First-principles data

Formula & Symmetry & System & Method & Average volume per atom [Å^3/atom] \\
\hline
La3FeSn & P4mm, No. 99 & - & r²SCAN & 28.9 \\
Ti2CuHg & P4/mmm, No. 123 & - & r²SCAN & 16.1 \\
ZrSe2 & R3m, No. 160 & - & r2SCAN+D3(BJ) & 25.5 \\
MoSi2-type Au2Al & - & +3% biaxial strain in the (110) plane & mBEEF & 16.2 \\
RbNa2P & Pmmn, No. 59 & - & AM05 & 30.0 \\
Pt2AgB & P-3m1, No. 164 & - & HSE06 & 14.4 \\
NaRbBi2S4 & C2, No. 5 & - & r²SCAN & 29.5 \\
BaMgCuAs2 & I-4m2, No. 119 & - & r²SCAN & 23.1 \\